Calculated properties

Calculations on NpGdRa<sub>2</sub>O<sub>6</sub> in Fm-3m with r2SCAN+U yield a formation energy of -3.37 eV per atom.
With r2SCAN, we obtain for Re<sub>2</sub>PdBa<sub>4</sub>O<sub>12</sub> in C2/m a formation energy of -2.36 eV per atom.